Calculated properties

tetradymite-type Sb$_{2}$Te$_{2}$Se, H interstitial by DD-RSH-CAM => donor level (0/+1) above E$_{v}$ 0.21 eV, donor level (0/+1) below E$_{c}$ 0.00 eV
monoclinic AsS$_{2}$ (P2$_{1}$, monoclinic), Br-for-S substitution, Wyck. 2a, frac. coords. 0.32 0.51 0.44 by DFT-HSE06 => transition level (−1/+1) above E$_{v}$ 1.17 eV, transition level (−1/+1) below E$_{c}$ 0.88 eV
AlN, Be-for-Al substitution by PBE0 => acceptor level (−1/0) above E$_{v}$ 1.39 eV
β-Ga$_{2}$O$_{3}$, Nb-for-Ga substitution, on the 4i (0.34, 0, 0.19) site by DFT-HSE06 (remark: further charges may be stable) => double donor level (+1/+2) above E$_{v}$ 2.82 eV, double donor level (+1/+2) below E$_{c}$ 1.39 eV
rhombohedral K$_{3}$B$_{6}$O$_{10}$Br (R3m, rhombohedral), F-for-O substitution, at (0.22, 0.78, 0.49) on the 9b Wyckoff position by r2SCAN with HSE06 band edges => transition level (−1/+1) above E$_{v}$ 4.46 eV, transition level (−1/+1) below E$_{c}$ 2.19 eV
monoclinic Bi$_{3}$InSn$_{2}$Se$_{8}$ (C2/m, monoclinic), vacant Sn site by r2SCAN+rVV10 with HSE06 band edges (remark: further charges may be stable) => transition level (−2/+2) above E$_{v}$ 0.20 eV, transition level (−2/+2) below E$_{c}$ 0.45 eV
orthorhombic HfS$_{3}$ (Cmcm, orthorhombic), Cl-for-S substitution, Wyck. 4c, x/a = 0, y/b = 0.72, z/c = 0.25 by DFT-HSE06 => transition level (−1/+1) above E$_{v}$ 1.53 eV, transition level (−1/+1) below E$_{c}$ 0.27 eV
monoclinic Ag$_{4}$HgGe$_{2}$S$_{7}$ (Cc, monoclinic), La-for-Hg substitution by r2SCAN with HSE06 band edges => transition level (−1/+1) above E$_{v}$ 1.45 eV, transition level (−1/+1) below E$_{c}$ 0.18 eV
trigonal AlGeO$_{3}$ (P$\bar{3}$1m, trigonal), vacant Al site by r2SCAN with HSE06 band edges => triple acceptor level (−3/−2) above E$_{v}$ 2.96 eV, triple acceptor level (−3/−2) below E$_{c}$ 2.07 eV
monoclinic SrMoO$_{4}$ (P2$_{1}$/c, monoclinic), H interstitial by DD-RSH-CAM => donor level (0/+1) above E$_{v}$ 5.30 eV, donor level (0/+1) below E$_{c}$ 2.41 eV, acceptor level (−1/0) above E$_{v}$ 6.74 eV, acceptor level (−1/0) below E$_{c}$ 0.97 eV
rhombohedral ScI$_{3}$ (R$\bar{3}$, rhombohedral), Hf-for-Sc substitution by DFT-HSE06 (remark: further charges may be stable) => donor level (0/+1) above E$_{v}$ 2.25 eV, donor level (0/+1) below E$_{c}$ 0.79 eV
GaN, Sc-vacancy pair (Sc$_{\mathrm{Ga}}$–Va$_{\mathrm{N}}$) by DFT-HSE06 => triple donor level (+2/+3) above E$_{v}$ 0.30 eV, triple donor level (+2/+3) below E$_{c}$ 2.90 eV, double donor level (+1/+2) above E$_{v}$ 0.36 eV, double donor level (+1/+2) below E$_{c}$ 2.84 eV, donor level (0/+1) above E$_{v}$ 2.67 eV, donor level (0/+1) below E$_{c}$ 0.53 eV
SrZnSn(PO4)2 (P-1), Sb on Sn's site by DFT-HSE06 => transition level (−1/+1) above E$_{v}$ 2.91 eV, transition level (−1/+1) below E$_{c}$ 1.62 eV
calcite-type InBO3 (R-3c), interstitial O by r2SCAN with HSE06 band edges => double donor level (+1/+2) above E$_{v}$ 0.04 eV, double donor level (+1/+2) below E$_{c}$ 4.66 eV, donor level (0/+1) above E$_{v}$ 1.00 eV, donor level (0/+1) below E$_{c}$ 3.70 eV, acceptor level (−1/0) above E$_{v}$ 2.53 eV, acceptor level (−1/0) below E$_{c}$ 2.17 eV
triclinic NaP$_{15}$ (P$\bar{1}$, triclinic), O-for-P substitution, on the 2i (0.11, 0.91, 0.35) site by r2SCAN+rVV10 with HSE06 band edges => donor level (0/+1) above E$_{v}$ 1.30 eV, donor level (0/+1) below E$_{c}$ 0.74 eV, acceptor level (−1/0) above E$_{v}$ 1.34 eV, acceptor level (−1/0) below E$_{c}$ 0.70 eV
monoclinic AgZnGaTe$_{3}$ (Cm, monoclinic), Zn-on-Ag antisite defect by DFT-HSE06 => donor level (0/+1) above E$_{v}$ 0.96 eV, donor level (0/+1) below E$_{c}$ 0.01 eV